With DD-PBE0 on HSE06 geometries, we obtain for Mn on Si's site in Si2N2O (Cmc21) (charge +1, spin 1, about C1 symmetry, nucleus: Si with 1 O at 1.61 Å and 3 N at 1.71 to 1.76 Å, 3.12 Å from the atom with the most spin) a net unpaired spin inside the atomic Voronoi polyhedron of 0.008 electrons.
With DD-PBE0 on HSE06 geometries, we obtain for a pair made of a missing gallium atom and an oxygen substitutional on phosphorus (VGa–OP) in zincblende gallium phosphide (charge 0, spin 1, about C3v symmetry, nucleus: P with 4 Ga at 2.36 to 2.39 Å, 3.93 Å from the atom with the most spin, mean of 6 alike) a net unpaired spin inside the atomic Voronoi polyhedron of 0.040 electrons.
With HSE06, we obtain for a pair made of a missing gallium atom and a tellurium substitutional on arsenic (VGa–TeAs) in ZB gallium arsenide (charge -1, spin 1/2, about Cs symmetry, nucleus: As with 4 Ga at 2.45 to 2.47 Å, 4.05 Å from the atom with the most spin) (remark: sensitive to the k-mesh) a net unpaired spin inside the atomic Voronoi polyhedron of 0.038 electrons, a PAW-sphere s spin population of the atom of 0.001 electrons and a spin-up minus spin-down p occupation in the atom's PAW sphere of 0.022 electrons.
With PBEsol on HSE06 geometries, we obtain for a pair made of a tungsten substitutional on hafnium and a nitrogen substitutional on oxygen (WHf–NO) in ordered Hf0.5Zr0.5O2 (Pc) (polar orthorhombic phase, Hf and Zr in alternate (001) planes, charge 0, spin 1/2, on the O site with 2 Hf and 1 Zr at a mean 2.11 Å, about C1 symmetry, nucleus: Hf with 7 O at 2.02 to 2.31 Å, 3.77 Å from the atom with the most spin) a net unpaired spin inside the atomic Voronoi polyhedron of 0.005 electrons.
Calculations on a pair made of a zirconium substitutional on aluminum and a silicon substitutional on aluminum (ZrAl–SiAl) in wurtzite aluminum nitride (charge 0, spin 1, about C1 symmetry, nucleus: Al with 4 N at 1.84 to 1.91 Å, 3.19 Å from the atom with the most spin) with PBEsol on HSE06 geometries yield a net unpaired spin inside the atomic Voronoi polyhedron of 0.011 electrons.
Calculations on a pair made of a missing oxygen atom and a tungsten substitutional on hafnium (VO–WHf) in monoclinic hafnium oxide (P2_1/c) (charge +1, spin 1/2, on the O site with 4 Hf at a mean 2.20 Å, about C1 symmetry, nucleus: Hf with 6 O at 2.04 to 2.20 Å, 3.4 Å from the atom with the most spin) with HSE06 yield a net unpaired spin inside the atomic Voronoi polyhedron of -0.030 electrons, a PAW-sphere s spin population of the atom of -0.001 electrons, a spin-up minus spin-down p occupation in the atom's PAW sphere of -0.001 electrons and a d-orbital spin population in the atom's PAW sphere of -0.011 electrons.
Calculations on Ga on Ge's site next to Si on Ge's site in rutile GeO2 (P42/mnm) (charge 0, spin 1/2, about Cs symmetry, nucleus: Si with 6 O at 1.74 to 1.84 Å, part of the defect, 1.84 Å from the atom with the most spin) with PBEsol on HSE06 geometries yield a net unpaired spin inside the atomic Voronoi polyhedron of -0.006 electrons.
Calculations on F on O's site in ZrSiO4 (I41/amd) (charge 0, spin 1/2, about Cs symmetry, nucleus: F with 1 Si at 1.65 Å and 1 Zr at 2.28 Å, part of the defect, 2.83 Å from the atom with the most spin) with HSE06 (remark: this charge is never the stable one) yield a net unpaired spin inside the atomic Voronoi polyhedron of 0.058 electrons, a PAW-sphere s spin population of the atom of 0.005 electrons and a spin-up minus spin-down p occupation in the atom's PAW sphere of 0.009 electrons.
Calculations on a pair made of a carbon self-interstitial and a magnesium substitutional on silicon (C(i)–Mg(Si)) in 4H-silicon carbide (P6_3mc) (4H polytype, charge +1, spin 1/2, on the quasi-cubic site of Si, about Cs symmetry, nucleus: C with 4 Si at 1.87 to 1.90 Å, 4.27 Å from the atom with the most spin, mean of 2 alike) with r2SCAN on HSE06 geometries yield a net unpaired spin inside the atomic Voronoi polyhedron of 0.016 electrons.
Calculations on interstitial iron (Fe(i)) in diamond-cubic germanium (Fd-3m) (at the measured lattice, charge +1, spin 3/2, about C3v symmetry, nucleus: Ge with 4 Ge at 2.43 to 2.49 Å and 1 Fe at 2.57 Å, 2.57 Å from the atom with the most spin) with r2SCAN on HSE06 geometries yield a net unpaired spin inside the atomic Voronoi polyhedron of 0.000 electrons.
With HSE06, we obtain for a titanium substitutional on hafnium (TiHf) in HfSiO4 (hafnium silicate) (I4_1/amd) (charge -2, spin 1, about Cs symmetry, nucleus: Si with 4 O at 1.60 to 1.64 Å, 3.66 Å from the atom with the most spin, mean of 2 alike) a net unpaired spin inside the atomic Voronoi polyhedron of 0.004 electrons, a spin-up minus spin-down p occupation in the atom's PAW sphere of 0.001 electrons and a d-orbital spin population in the atom's PAW sphere of 0.001 electrons.
Calculations on a pair made of a silicon substitutional on zirconium and a silicon substitutional on zirconium (SiZr–SiZr) in m-zirconia (charge -1, spin 1/2, about C1 symmetry, nucleus: Zr with 7 O at 2.03 to 2.31 Å, 5.79 Å from the atom with the most spin) with HSE06 (remark: this charge is never the stable one) yield a net unpaired spin inside the atomic Voronoi polyhedron of 0.011 electrons, a PAW-sphere s spin population of the atom of 0.002 electrons and a d-orbital spin population in the atom's PAW sphere of 0.009 electrons.
With DD-PBE0 on HSE06 geometries, we obtain for Al on Y's site next to interstitial O in cubic Y2O3 (Ia-3) (charge +1, spin 1/2, on the Y site with 6 O at a mean 2.28 Å, about C1 symmetry, nucleus: Y with 7 O at 2.23 to 2.51 Å, 2.25 Å from the atom with the most spin) (remark: this charge is never the stable one) a net unpaired spin inside the atomic Voronoi polyhedron of -0.012 electrons.
Calculations on Mg on C's site next to Sn on C's site in C (Fd-3m) (charge -1, spin 1/2, about C1 symmetry, nucleus: Mg with 9 C at 1.82 to 2.07 Å and 1 Sn at 2.30 Å, part of the defect, 1.82 Å from the atom with the most spin) with PBEsol on HSE06 geometries yield a net unpaired spin inside the atomic Voronoi polyhedron of 0.018 electrons.
Calculations on a pair made of a zirconium substitutional on aluminum and a silicon substitutional on aluminum (ZrAl–SiAl) in sapphire (alumina) (charge -1, spin 1/2, about C1 symmetry, nucleus: Si with 3 O at 1.74 to 1.76 Å, part of the defect, 2.5 Å from the atom with the most spin) with HSE06 (remark: this charge is never the stable one) yield a net unpaired spin inside the atomic Voronoi polyhedron of 0.015 electrons, a PAW-sphere s spin population of the atom of -0.009 electrons, a spin-up minus spin-down p occupation in the atom's PAW sphere of 0.001 electrons and a d-orbital spin population in the atom's PAW sphere of 0.004 electrons.
Calculations on a pair made of an yttrium substitutional on lanthanum and a germanium substitutional on lanthanum (YLa–GeLa) in hexagonal lanthanum oxide (P-3m1) (charge 0, spin 1/2, about Cs symmetry, nucleus: Y with 7 O at 2.24 to 2.55 Å, part of the defect, 3.41 Å from the atom with the most spin) with HSE06 (remark: this charge is never the stable one) yield a net unpaired spin inside the atomic Voronoi polyhedron of 0.003 electrons and a d-orbital spin population in the atom's PAW sphere of 0.003 electrons.
With r2SCAN on HSE06 geometries, we obtain for a vanadium substitutional on titanium in anatase titanium dioxide (I4_1/amd) (charge +2, spin 1/2, about C1 symmetry, nucleus: Ti with 6 O at 1.88 to 2.23 Å, 2.23 Å from the atom with the most spin) (remark: a lower, rearranged state exists) a net unpaired spin inside the atomic Voronoi polyhedron of -0.011 electrons.
With HSE06, we obtain for Mg on Si's site next to interstitial Li in alpha-quartz SiO2 (P3221) (charge 0, spin 1/2, about C1 symmetry, nucleus: Si with 4 O at 1.59 to 1.67 Å, 1.67 Å from the atom with the most spin) a net unpaired spin inside the atomic Voronoi polyhedron of -0.010 electrons, a PAW-sphere s spin population of the atom of -0.004 electrons, a spin-up minus spin-down p occupation in the atom's PAW sphere of -0.010 electrons and a d-orbital spin population in the atom's PAW sphere of -0.001 electrons.
Calculations on a pair made of a substitutional gallium atom and a substitutional gold atom (GaSi–AuSi) in diamond cubic silicon (Fd-3m) (charge 0, spin 1, about C3v symmetry, nucleus: Si with 3 Si at 2.34 to 2.37 Å and 1 Ga at 2.39 Å, 4.01 Å from the atom with the most spin, mean of 3 alike) with DD-PBE0 on HSE06 geometries (remark: the ground state is unsure) yield a net unpaired spin inside the atomic Voronoi polyhedron of 0.028 electrons.
Calculations on Nb on Si's site in beta-Si3N4 (P63/m) (charge 0, spin 1/2, about Cs symmetry, nucleus: Si with 4 N at 1.69 to 1.74 Å, 3.03 Å from the atom with the most spin, mean of 2 alike) with r2SCAN on HSE06 geometries yield a net unpaired spin inside the atomic Voronoi polyhedron of 0.011 electrons.
With DD-PBE0 on HSE06 geometries, we obtain for a pair made of an aluminum substitutional on tin and an aluminum substitutional on tin (AlSn–AlSn) in rutile tin dioxide (charge -1, spin 1/2, about Cs symmetry, nucleus: Sn with 6 O at 2.05 to 2.10 Å, 4.69 Å from the atom with the most spin, mean of 2 alike) a net unpaired spin inside the atomic Voronoi polyhedron of 0.000 electrons.
With r2SCAN on HSE06 geometries, we obtain for a pair made of a zinc substitutional on gallium and an aluminum substitutional on gallium (ZnGa–AlGa) in wurtzite gallium nitride (P6_3mc) (charge 0, spin 1/2, about C1 symmetry, nucleus: Ga with 4 N at 1.95 Å, 5.04 Å from the atom with the most spin) a net unpaired spin inside the atomic Voronoi polyhedron of 0.002 electrons.
With PBEsol on HSE06 geometries, we obtain for a pair made of an oxygen self-interstitial and a titanium substitutional on indium (O(i)–Ti(In)) in cubic indium oxide (charge +2, spin 1/2, on the In site with 6 O at a mean 2.19 Å, about C1 symmetry, nucleus: In with 6 O at 2.13 to 2.24 Å, 4.94 Å from the atom with the most spin) a net unpaired spin inside the atomic Voronoi polyhedron of 0.001 electrons.
With r2SCAN on HSE06 geometries, we obtain for interstitial Co in zinc-blende SiGe (F-43m) (an ordered alloy, charge +1, spin 1, about Td symmetry, nucleus: Ge with 4 Si at 2.40 to 2.44 Å and 1 Co at 2.81 Å, 2.81 Å from the atom with the most spin, mean of 6 alike) a net unpaired spin inside the atomic Voronoi polyhedron of -0.005 electrons.